r²SCAN+rVV10 gives KSb2Sn2 (R-3m) (metal: K, role: anode) a mean K half-cell voltage on discharge to 0.05 V of 0.65 V, a specific capacity for potassium down to 0.05 V of 361 mAh/g and a ΔV/V_0 after K uptake to a lower cutoff of 0.05 V of 197 %.